First-principles data

crystal  space group  system  functional  result
trigonal CrMoCN  P3m1  +2% biaxial strain in the (0001) plane  GGA-PBEsol  density of states at the Fermi level 0.720 states/eV per atom; mean Fermi velocity 2.206 10⁵ m/s; spin polarisation near the Fermi level 46.29 %; largest spin moment on one atom 0.784 μB; energy relative to the unstrained cell 4.748 meV/atom; mean in-plane stress, positive in tension 3.277 GPa
trigonal SnCl3  P-31m  -  PBE+D3(BJ)  density of states at the Fermi level 1.271 states/eV per atom
rock salt ZrN  -  +2% uniaxial strain along [001]  GGA-PBEsol  density of states at the Fermi level 0.335 states/eV per atom; mean Fermi velocity 10.10 10⁵ m/s; energy relative to the unstrained cell 7.136 meV/atom; uniaxial stress, positive in tension 9.722 GPa
hexagonal SnGa  P6_3mc  -  r²SCAN+SOC  density of states at the Fermi level 0.453 states/eV per atom; mean Fermi velocity 8.062 10⁵ m/s